Simulation summary

alpha-Al2O3 (R-3c), Y on Al's site next to Zn on Al's site, charge +2, spin 3/2, about C1 symmetry, nucleus: O with 3 Al at 1.87 to 2.01 Å, 4.75 Å from the atom with the most spin by HSE (remark: the ground state is unsure) -> isotropic ¹⁷O HFCC -14.8 MHz, ¹⁷O dipolar hyperfine coupling T (A∥ = a_iso + 2T) -35.7 MHz, C_Q(¹⁷O) -11.5 MHz, η_Q 0.26, N↑ − N↓ in the atom's Voronoi cell 0.670 electrons, spin-up minus spin-down s occupation in the atom's PAW sphere 0.010 electrons
tetragonal germanium dioxide, Cr_Ge, charge -1, spin 3/2, about D2h symmetry by HSE -> integrated spin density summed over all Cr sites 2.81 electrons, integrated spin density summed over all Ge sites 0.03 electrons, integrated spin density summed over all O sites 0.16 electrons